r²SCAN+U run on magnesium dititanate [C2/c] finished: share of the heat-carrying phonons' scattering that is by four-phonon collisions at 300 K by the Boltzmann equation in r2SCAN+U = 5.3 %
r²SCAN+rVV10 run on In2TeS4 (100) surface [I4/m] finished: surface energy = 0.39 J/m²
r²SCAN run on chromium(III) telluride (2-1-12) surface [P-31c] finished: surface energy = 0.51 J/m²
r²SCAN run on CuGaTeS [Cc] finished: lattice thermal conductivity in its best direction at 300 K by the Boltzmann equation in r2SCAN = 8.98 W/(m K)